{"compound": "Hf5Se4", "space_group": "I4/m, #87", "system": "neutral missing Hf atom (13-fold site), 27-site supercell", "method": "MGGAC", "near-Fermi-level density of states (DOS, window half-width ≈ 0.4 eV) [states/eV per atom]": 0.531}
{"compound": "TiNi3Si8", "space_group": "R-3m", "method": "r2SCAN+rVV10", "near-Fermi-level density of states (DOS, window half-width ≈ 0.4 eV) [states/eV per atom]": 0.351}